Q: What does r2SCAN+rVV10 give for a P4mm PbTiO3(001) ferroelectric capacitor with RuO2-terminated SrRuO3(001) top and bottom electrodes in short circuit (17 cation planes thick, ending in PbO, cubic perovskite SrRuO3 strained to fit the film, abrupt single-domain model, with Sr in place of all the outermost cations at its top interface, at the bottom electrode) (remark: this method missed its lab check; carriers spilled into the film in r2SCAN+rVV10, so barriers and fields reflect a pinned band edge, not the interface; sensitive to spin; a band edge is near the Fermi level in r2SCAN+rVV10, so carriers may spill into the film; includes any change in the interface's bonding)?
A: The change in the electron barrier on polarization switching (pointing away from the electrode minus toward it) is 0.99 eV, the change in the electron barrier on polarization switching (pointing away from the electrode minus toward it, scaled to a thick film) is 1.79 eV and the effective screening length is 0.086 Å.

Task: estimate the PBEsol on r2SCAN+rVV10 geometries result for an orthorhombic (Pca2_1) ZrO2(001) ferroelectric capacitor with Pd(111) electrodes at zero bias (8-cation-layer monodomain film, abrupt interfaces, face-centered cubic palladium strained to match, cubic fluorite as the polarization reference) (remark: the same calculation in r2SCAN+rVV10 missed its lab check; the electrode is strained by up to 5.9%; includes any change in the interface's bonding).
Answer: change in the electron barrier on polarization switching (pointing away from the electrode minus toward it) -0.31 eV

Q: What does TASK on r2SCAN+rVV10 geometries give for a shorted capacitor of wurtzite Al0.67Sc0.33N (0001) on Pt(111) and under Ti-ended TiN(111) (8 cation planes thick, ordered alloy with zigzag chains of the rarer cation, fcc Pt and rock-salt TiN strained to fit the film, abrupt single-domain model, at the top electrode) (remark: the same calculation in r2SCAN+rVV10 missed its lab check; the top electrode is strained by up to 5.6%; includes any change in the interface's bonding)?
A: The change in the electron barrier on polarization switching (pointing away from the electrode minus toward it) is -1.16 eV.

Q: What does TASK on r2SCAN+rVV10 geometries give for a (001)-oriented ferroelectric KNbO3 film (P4mm) sandwiched between short-circuited TiC(001) electrodes (17 cation planes thick, ending in KO, rock-salt TiC strained to fit the film, abrupt single-domain model) (remark: the same calculation in r2SCAN+rVV10 missed its lab check; the electrode is strained by up to 8.1%; sensitive to the k-mesh; carriers spilled into the film in r2SCAN+rVV10, so barriers and fields reflect a pinned band edge, not the interface; includes any change in the interface's bonding)?
A: The change in the electron barrier on polarization switching (pointing away from the electrode minus toward it) is 0.95 eV.